Compound & Symmetry & System & Functional & Result \\
\hline
TaBa$_2$Li$_3$N$_4$ & C2/c & - & r2SCAN & Ta–N nearest-neighbor distance 1.95 angstrom; Li–N nearest-neighbor distance 1.99 angstrom; Ba–N nearest-neighbor distance 2.78 angstrom \\
BaAg2SnSe2S2 & C2 & - & r2SCAN+rVV10 & vibrational contribution to the free energy at 50 K 24 meV atom⁻¹; vibrational contribution to the free energy at 100 K 16 meV atom⁻¹; vibrational contribution to the free energy at 200 K -11 meV atom⁻¹; vibrational contribution to the free energy at 298 K -50 meV atom⁻¹; vibrational contribution to the free energy at 600 K -212 meV atom⁻¹; vibrational contribution to the free energy at 1000 K -486 meV atom⁻¹ \\
NO$_3$Br & P2$_1$2$_1$2$_1$ & p-type conduction & r2SCAN with spin–orbit coupling & peak relaxation-time-normalized power factor at 300 K 6.1 ×10¹⁰ W/(m K² s); peak relaxation-time-normalized power factor at 600 K 18 ×10¹⁰ W/(m K² s); peak relaxation-time-normalized power factor at 900 K 24 ×10¹⁰ W/(m K² s) \\
ordered Hg$_{0.25}$Zn$_{0.75}$Se & Pmn2$_1$ & evaluated at temperature T = 300 K & r2SCAN+rVV10 & lattice thermal conductivity κ$_L$ in the a direction 2.8 W/(m·K); κ$_L$ along b 2.3 W/(m·K); lattice part of the thermal conductivity along c 2.7 W/(m·K) \\